Simulation summary

[strained cells' stresses (r2SCAN+rVV10)] Ga4SnSb2Te (space group I-4), temperature: 900, bands: hse06, carriers: electrons, doping: 19: longitudinal elastic constant supplied to AMSET = 92 GPa
[strained cells' stresses (r2SCAN+rVV10)] MgZn₃S₄ (space group P4̄3m, No. 215): longitudinal elastic constant supplied to AMSET = 115 GPa
[strained cells' stresses (r2SCAN+D4)] GeTe (space group Pnma, No. 62): longitudinal elastic constant supplied to AMSET = 41 GPa
[strained cells' stresses (r2SCAN+rVV10)] Sr₃B₂N₄ (space group Pm3̄m, No. 221): longitudinal elastic constant supplied to AMSET = 131 GPa
[strained cells' stresses (r2SCAN)] KCuTe (space group P6₃/mmc, No. 194): longitudinal elastic constant supplied to AMSET = 61 GPa
[strained cells' stresses (r2SCAN+U)] NaGaW₂O₈ (space group P2/c, No. 13): longitudinal elastic constant supplied to AMSET = 173 GPa
[strained cells' stresses (r2SCAN+rVV10)] BaSrMgP₂ (space group Cmc2₁, No. 36), temperature: 900, bands: hse06, carriers: electrons, doping: 19: longitudinal elastic constant supplied to AMSET = 84 GPa
[strained cells' stresses (r2SCAN+rVV10)] Cd4Te3Se (space group Pmm2): longitudinal elastic constant supplied to AMSET = 63 GPa
[strained cells' stresses (r2SCAN+D4)] As₂Te₂Se (space group R3̄m, No. 166), temperature: 600, carriers: holes, doping: 19: longitudinal elastic constant supplied to AMSET = 62 GPa
[strained cells' stresses (r2SCAN+rVV10)] RbSn₃As₃ (space group Pnma, No. 62), temperature: 900, bands: hse06, carriers: holes, doping: 19: longitudinal elastic constant supplied to AMSET = 47 GPa
[strained cells' stresses (r2SCAN+rVV10)] Sr3InP3 (space group Pnma): longitudinal elastic constant supplied to AMSET = 84 GPa
[strained cells' stresses (r2SCAN+rVV10)] In2TeSe4 (space group C2/m), temperature: 300, bands: hse06, carriers: electrons, doping: 19: longitudinal elastic constant supplied to AMSET = 39 GPa
[r²SCAN] LaVN₃ (space group P1, No. 1), temperature: 900, carriers: electrons, doping: 19: longitudinal elastic constant supplied to AMSET = 223 GPa
[strained cells' stresses (r2SCAN)] Mg₂Ge₂As₃P (space group C2, No. 5): longitudinal elastic constant supplied to AMSET = 103 GPa
[strained cells' stresses (r2SCAN)] CuGa₂AsS₂ (space group I4̄m2, No. 119): longitudinal elastic constant supplied to AMSET = 134 GPa
[strained cells' stresses (r2SCAN+rVV10)] K₂ZnSe₂ (space group Ibam, No. 72): longitudinal elastic constant supplied to AMSET = 42 GPa